Simulation summary

| Crystal | Space group | Method | Atomic volume [Å^3/atom] |
|---|---|---|---|
| Gd4NCl5 | #12 | DFT (r2SCAN) | 23.4 |
| YGa2Sn2 | Cmcm | DFT (r2SCAN) | 22.5 |